Os3Ni3W2 [Pm, no. 6] by DFT-PBE -> density 17.22 g/cm³, energy above competing phases 29 meV/atom, cohesive energy 7.09 eV/atom, states at Fermi level 0.70 per eV per atom
Rb2InGaF6 [Fm-3m] by DFT (r2SCAN) -> density 4.36 g/cm³, energy above competing phases 59 meV/atom, cohesive energy 3.97 eV/atom
Rb2Fe(SO4)F2 [P21/m] by r2SCAN+U -> density 3.62 g/cm³, energy above competing phases 12 meV/atom
Ta2Te [P4/nmm, no. 129] by r2SCAN+rVV10 -> density 12.58 g/cm³, cohesive energy 6.65 eV/atom, states at Fermi level 0.815 per eV per atom
Hf3Zr2Ir13Pd2 [P4/mmm] by DFT (r2SCAN) -> density 18.44 g/cm³, energy above competing phases 16 meV/atom, cohesive energy 7.38 eV/atom, states at Fermi level 0.58 per eV per atom
Rh4NaKAs4 [P4/mmm, no. 123] by DFT (r2SCAN) -> density 6.31 g/cm³, energy above competing phases 0 meV/atom, cohesive energy 4.18 eV/atom, states at Fermi level 0.30 per eV per atom
Co4Hf3Si4 [Immm, no. 71] by DFT-PBE -> density 9.57 g/cm³, energy above competing phases 9 meV/atom, cohesive energy 6.03 eV/atom, states at Fermi level 0.74 per eV per atom
FeCoKO4 [Cc, no. 9] by DFT (r2SCAN) -> density 3.23 g/cm³, energy above competing phases 49 meV/atom, cohesive energy 4.61 eV/atom
NaAg(CN)2 [C2/c] by DFT (r2SCAN) -> density 2.95 g/cm³, energy above competing phases 230 meV/atom, cohesive energy 4.81 eV/atom
Ag3PO4 (trisilver phosphate) [C2, no. 5] by DFT (r2SCAN) -> density 6.25 g/cm³, cohesive energy 4.13 eV/atom; vs measured: Ag3PO4 (cubic, P-43n): density = 6.37 g/cm³ (298 K)
GaMn2TiN [P4/mmm, no. 123] by DFT (r2SCAN) -> density 6.16 g/cm³, energy above competing phases 213 meV/atom, cohesive energy 4.43 eV/atom, states at Fermi level 0.62 per eV per atom
CrSi2O6 [C2, no. 5] by r2SCAN+U -> density 2.86 g/cm³, energy above competing phases 115 meV/atom
IrMnP [P4/nmm, no. 129] by r2SCAN+rVV10 -> density 10.76 g/cm³, energy above competing phases 178 meV/atom, cohesive energy 5.33 eV/atom, states at Fermi level 0.57 per eV per atom
hexagonal Gd2O3 [P-3m1] by DFT (r2SCAN) -> density 8.48 g/cm³, cohesive energy 7.00 eV/atom; vs measured: Gd2O3 (phase not stated): density = 7.41 g/cm³ (theoretical density)
MnBa4OS4 [P4/nmm, no. 129] by DFT (r2SCAN) -> density 4.46 g/cm³, energy above competing phases 82 meV/atom, cohesive energy 4.84 eV/atom
LiSbF6 (lithium antimony hexafluoride) [P42/m, no. 84] by DFT-PBE -> density 2.90 g/cm³, energy above competing phases 19 meV/atom, cohesive energy 3.89 eV/atom